Simulation summary

Sb4As2SeS2 in P1, #1, P1 order / PET-OMAD-S (machine-learned potential) / transverse elastic wave velocity in the polycrystal: 1.602 km s⁻¹ / θD^el: 175.6 K
CsHg2InTe4 in I222, #23 / PBEsol / transverse elastic wave velocity in the polycrystal: 1.052 km s⁻¹ / θD^el: 103.2 K
Lu2Co3NiSi4 in Ibam, #72, Ibam order with 50% unlike pairs / PET-OMat-S (machine-learned potential) / transverse elastic wave velocity in the polycrystal: 3.205 km s⁻¹ / θD^el: 437.2 K
Hf3Ru2Ni in I4/mmm, #139, I4/mmm order with 67% unlike pairs / MACE-MPA-0 (machine-learned potential) / transverse elastic wave velocity in the polycrystal: 2.102 km s⁻¹ / θD^el: 274.8 K
Ag3BiO4 in Aem2 / MACE-MPA-0 (machine-learned potential) (remark: doubtful) / transverse elastic wave velocity in the polycrystal: 1.320 km s⁻¹ / θD^el: 178.2 K
LaLuSi2 in Amm2, #38 / PBEsol / transverse elastic wave velocity in the polycrystal: 2.695 km s⁻¹ / θD^el: 316.7 K
YAgAl in C2/m, #12 / r²SCAN / transverse elastic wave velocity in the polycrystal: 2.693 km s⁻¹ / θD^el: 321.1 K
Ag3NbSeTe3 in Ima2, Cm order with 42% unlike pairs / MACE-MPA-0 (machine-learned potential) / transverse elastic wave velocity in the polycrystal: 1.382 km s⁻¹ / θD^el: 142.8 K
LaCoPtSi2 in P4/nmm, #129, on the lattice of LaIrPtSi2 / r²SCAN / transverse elastic wave velocity in the polycrystal: 2.571 km s⁻¹ / θD^el: 326.6 K
Hg3PI3 in Pm / PBEsol / transverse elastic wave velocity in the polycrystal: 0.947 km s⁻¹ / θD^el: 96.59 K
Al2PoTe2 in Imm2 / optB88-vdW / transverse elastic wave velocity in the polycrystal: 1.817 km s⁻¹ / θD^el: 185.8 K
Cu2B2SSe3 in C2, #5, C2 order with 42% unlike pairs / MACE-MPA-0+D3(BJ) (machine-learned potential) / transverse elastic wave velocity in the polycrystal: 2.609 km s⁻¹ / θD^el: 344.5 K
Mg2Hg2ZnSe5 in Imm2 / PBEsol / transverse elastic wave velocity in the polycrystal: 1.678 km s⁻¹ / θD^el: 188.8 K
Ta3Pd in Cmmm, #65, at 8 GPa / HSE06 / transverse elastic wave velocity in the polycrystal: 1.839 km s⁻¹ / θD^el: 243.2 K
MgY2Zn2Cd2 in P-1, #2, P-1 order with 43% unlike pairs / PET-OMat-S (machine-learned potential) / transverse elastic wave velocity in the polycrystal: 1.839 km s⁻¹ / θD^el: 217.4 K
GaBN2 in P-4m2, #115 / r²SCAN / transverse elastic wave velocity in the polycrystal: 5.847 km s⁻¹ / θD^el: 946.7 K
TaGe2 in P4/nmm / r²SCAN / transverse elastic wave velocity in the polycrystal: 3.184 km s⁻¹ / θD^el: 408.7 K
VMnPd6 in P4/mmm, #123 / PBEsol / transverse elastic wave velocity in the polycrystal: 2.822 km s⁻¹ / θD^el: 388.5 K
Pd6AlSb in Amm2, #38 / PET-OMAD-S (machine-learned potential) / transverse elastic wave velocity in the polycrystal: 2.447 km s⁻¹ / θD^el: 331.2 K
ZrGeO4 in Cmmm, #65 / PBEsol / transverse elastic wave velocity in the polycrystal: 4.348 km s⁻¹ / θD^el: 646.5 K
CrPt4AuP in P4/mmm, #123 / PBEsol / transverse elastic wave velocity in the polycrystal: 1.910 km s⁻¹ / θD^el: 259.4 K
Al2SSeTe in Cm, #8 / r²SCAN / transverse elastic wave velocity in the polycrystal: 2.331 km s⁻¹ / θD^el: 257.0 K
Sr2CoOsO6 in I4/m, #87 / PBEsol / transverse elastic wave velocity in the polycrystal: 2.049 km s⁻¹ / θD^el: 303.4 K
ScMn2Al4 in I4/mmm, #139, on the lattice of ScMn2Ga4 / r²SCAN / transverse elastic wave velocity in the polycrystal: 4.256 km s⁻¹ / θD^el: 558.9 K
Mg2GdCu in I4/mmm, on the lattice of Mg2GdAg / HSE06 / transverse elastic wave velocity in the polycrystal: 1.412 km s⁻¹ / θD^el: 168.1 K
TiGeO4 in I-4, #82 / PBEsol (remark: doubtful: two programs disagree under PBEsol) / transverse elastic wave velocity in the polycrystal: 1.953 km s⁻¹
Ni4Cu5 in I4/mmm, #139 / r²SCAN / transverse elastic wave velocity in the polycrystal: 2.772 km s⁻¹ / θD^el: 416.2 K
face-centered cubic Ti / rev-vdW-DF2 / transverse elastic wave velocity in the polycrystal: 2.705 km s⁻¹ / θD^el: 352.4 K; vs experimental value: Ti (P63/mmc): transverse speed of sound 3.11 km/s (polycrystal, 293 K); Ti (hcp, P63/mmc): Debye temperature 420 K (determined near 4 K)
Cr2FeGaN in P4/mmm, #123 / PBEsol / transverse elastic wave velocity in the polycrystal: 4.138 km s⁻¹ / θD^el: 625.1 K
K2PdS2 in Cmc21, #36 / r²SCAN / transverse elastic wave velocity in the polycrystal: 2.117 km s⁻¹ / θD^el: 241.8 K
NaLa2TlSe3S in C2/m, #12, C2/m order with 50% unlike pairs / PET-MAD-S 1.6 (machine-learned potential) / transverse elastic wave velocity in the polycrystal: 1.926 km s⁻¹ / θD^el: 205.2 K
Al7As4Sb3 in R3, #146 / PBEsol / transverse elastic wave velocity in the polycrystal: 2.930 km s⁻¹ / θD^el: 330.4 K